| Formula | Space group | Case | Functional | Remark | Result |
|---|---|---|---|---|---|
| AgGe2As3 (010) surface | Cc | d_slab = 18.3 Å | HSE | - | theoretical smallest direct gap 0.189 eV |
| Sc8C3Se4O | R-3m | neutral H interstitial, 32-atom cell | mBEEF | - | density of states within about 0.4 eV of the Fermi level 0.302 states/eV per atom |
| MnN (110) surface | I4/m | d_slab = 5.3 Å | GGA-PBEsol | - | work function 5.3 eV |
| Ga4BP5 | R3m | (11-20) surface, 5.6 Å film | rMS-RPBEl | - | theoretical smallest direct gap 0.474 eV |
| Fe7GaN2 | Fm-3m | - | GGA-PBEsol | - | density of states within about 0.4 eV of the Fermi level 1.120 states/eV per atom; spin polarisation near the Fermi level -14.00 %; largest spin moment on one atom 3.002 μB |
| Fe5CoNi4 | - | (110)-oriented slab, approximately 8 Å in thickness, {310}-oriented in the parent tetragonal frame, manganese in place of the outermost iron | GGA-PBEsol | - | theoretical band gap 0.0 eV |
| RbNaTlBi | R3m | (11-20) surface, 10.6 Å film | r²SCAN | - | ionization energy 3.0 eV |
| NbMnAs (10-10) surface | P-62m | d_slab = 22.3 Å | HSE12s | not the ground state | magnetic moment 1.2 μB per atom |
| Cs2PoCl2Br4 | I4/mmm | - | HSE | - | theoretical smallest direct gap 3.828 eV; hole mass (harmonic mean over directions) 1.692 m_e |
| Fe13Ge3 | Pm-3m | Co_Ge defect, 1/6 substitution | GGA-PBEsol | - | substitution energy 0.6 eV |
| Hf2VC3 (001) surface | I4/mmm | d_slab = 13.3 Å | SCAN+rVV10 | doubtful: it includes the strain energy of another functional's geometry | surface energy 1.9 J/m² |
| Ag7In3 | P-1 | V_Ag^{0} defect (site 4 of 4), 30-atom supercell | DFT-LDA | - | density of states within about 0.4 eV of the Fermi level 0.306 states/eV per atom |
| GaPSSe3 | P1 | S_Se^{0} defect (site 1 of 3), 36-atom supercell | HSE | - | mean outward shift of the defect site's first shell of neighbours -0.047 Å; largest shift of a host atom 0.085 Å |
| Ta4AlS8 | F-43m | vanadium-on-Ta substitution, 25% V doping | DFT-LDA | - | density of states within about 0.4 eV of the Fermi level 0.471 states/eV per atom |
| CuGeO3 (010) surface | P21/c | d_slab = 10.1 Å | HISS | - | electron affinity 4.6 eV |
| Zr4NS | - | (110)-oriented slab, approximately 8 Å in thickness, {100}-oriented in the parent tetragonal frame, tellurium in place of the outermost sulfur | HISS+SOC | - | density of states within about 0.2 eV of the Fermi level 0.501 states/eV per atom |